Compound, Space group, System, Functional, Remark, Result, observed
cadmium beryllium selenide (CdBe4Se5), "I-4m2, #119", "(100) facet, 5.6 Å film", PBEsol, -, ionization energy 5.1 eV, -
AuAg9In2 intermetallic, "P4/mmm, #123", -, PBEsol, -, incompressibility 113 GPa, -
Ta2PdSe6, C2/m, "sheet, 1 layer", vdW-DF-cx, -, DOS within ~0.2 eV of EF 0.132 states/eV per atom, -
Ga4TeSe2S, "P3m1, #156", "neutral Ga_{S}, 32-atom cell", PBE+D3(BJ), doubtful, net μ_spin per cell 0.982 μ_B; maximum site-projected spin moment 0.122 μ_B, -
YInScAlN4, "Cm, #8", -, PBE, -, average electron effective mass 0.26 m0, -
HfTiO4 (hafnium titanate), "C2/m, #12", "(001) facet, 6.5 Å film", PBE, -, conduction band minimum below the vacuum level 4.7 eV, -
A15 Mo3Os, -, "Ag_{Os}, 1 in 8", PBEsol, -, DOS within ~0.4 eV of EF 0.957 states/eV per atom, -
AlN, Fm-3m, "(001) surface, 6.1 Å film", PET-OMAD-S (machine-learned potential), -, surface energy 1.5 J m-2, -
α-elemental gallium(010) slab, -, 11.7 Å film, PBE, -, surface energy 0.8 J m-2, Ga (Cmce): mean surface energy 0.77 J/m² (293 K)
SnSiGe2, "P-4m2, #115", -, LDA, -, computed electronic gap between occupied and empty levels 0.196 eV, -
HfSn2S2Se4, "Cm, #8", -, r2SCAN+rVV10, doubtful, directional harmonic mean hole mass ⟨1/mh*⟩⁻¹ 0.361 m0, -
TiSiC2(11-20) slab, "P3m1, #156", 6.5 Å film, PBE, -, conduction band minimum below the vacuum level 3.4 eV, -
Li3LaCSe, "P3m1, #156", -, r2SCAN, doubtful: it includes the strain energy of another functional's geometry, formation energy -0.7 eV per atom, -
TaGe2, P6222, "(0001) surface, 9.1 Å film", CHGNet 0.3.0 (machine-learned potential), -, surface energy 0.7 J m-2, -
w-boron nitride(10-10) slab, "P63mc, #186", 13.2 Å film, PBE, -, computed bandgap energy 3.9 eV, "bulk BN (hexagonal (h-BN), P63/mmc): band gap 5.8 eV (reflection)"
tantalum niobium phosphide (TaNbP2), "Imm2, #44", "neutral V_{Ta}, 36-atom cell", PBEsol, -, mean outward displacement of first-shell atoms from the defect site -0.049 Å; greatest distance moved by any host atom 0.082 Å, -
AlIn5TeSe3S2, -, atomically thin sheet, HSE06@PBE, doubtful, ionization energy 6.2 eV, -
pyrite-type ruthenium(IV) sulfide, -, "neutral V_{S}, 24-atom cell, Ru-rich", PET-OMat-S (machine-learned potential), -, formation energy E_f 2.4 eV, -
Mg3Al intermetallic, "P63/mmc, #194", -, PBE, -, crystallographic density Dx 1.974 g/cm³; average nearest-neighbor distance 3.046 Å; cell length a 6.158 Å; c-axis lattice parameter 5.117 Å; average distance d_avg from Al to the 12 nearest atoms 3.090 Å, -
La3AgSiS7, "P63, #173", "neutral La_{i}, 24-atom cell, from the pure elements", PET-OMat-S (machine-learned potential), -, formation energy E_f 0.9 eV, -
AuCu3OS, R3m, "(11-20) surface, 9.8 Å film", HSE06, -, computed Eg (direct) 1.936 eV, -
Ba4Pd8PN3Sb4, I4mm, -, PBEsol, -, crystallographic density Dx 7.715 g/cm³; average nearest-neighbor distance 2.487 Å; cell length a 7.724 Å; c-axis lattice parameter 14.15 Å; average distance d_avg from P to the 5 nearest atoms 2.531 Å; average distance d_avg from N to the 5 nearest atoms 2.471 Å, -
SiGe2C5, "I-42m, #121", -, PBEsol, -, Voigt–Reuss–Hill shear modulus 195.7 GPa; Young's modulus (Voigt–Reuss–Hill average) 459.7 GPa; enthalpy of mixing ΔH_mix from the P-4m2 end members Si3Ge and GeC3 -250.3 meV atom⁻¹, -
HfGeSi4N8, "I-4, #82", -, PBE, -, average volume per atom 11 Å³/atom, -
HgZnF4, -, "(100) film, about 10 Å thick ({110} on the underlying tetragonal axes), with Br for the outermost F", LDA, -, E_vac − EF 6.1 eV, -
Bi2Sb2TeSe5, -, atomically thin sheet, PBEsol, -, average nearest-neighbor distance 2.860 Å; thickness between the outermost atoms 7.191 Å; cell length a 4.093 Å; unit cell dimension b 7.090 Å; average distance d_avg from Te to the 3 nearest atoms 3.090 Å; average distance d_avg from Se to the 3 nearest atoms 2.860 Å, -
magnesium zinc oxide (Mg3Zn2O5), "C2/m, #12", -, SevenNet-0 (machine-learned potential), -, lowest zone-center optical phonon frequency (negative if imaginary) 122.5 cm^-1, -
WSeTe, -, "neutral W vacancy in a sheet, 36-atom cell, from the pure elements", PBEsol, doubtful, formation energy E_f 4.4 eV, -
Al3GaP4, P-43m, "neutral P interstitial, 32-atom cell", r2SCAN, -, computed max. energy gap near EF 0.451 eV; computed electronic gap between occupied and empty levels 0.022 eV, -
bismuth indium selenide (BiInSe3), "R3m, #160", "atomically thin sheet, 2 layers", PBE+D3(BJ), doubtful, conduction band minimum below the vacuum level 5.2 eV, -
VPtSe2Te2, Cm, -, PBE+D3(BJ), -, formation energy -0.4 eV per atom, -
gallium aluminum arsenide (Ga2Al3As5), "Cm, #8", "neutral F_{i}, 30-atom cell", r2SCAN, -, greatest distance moved by any host atom 0.419 Å, -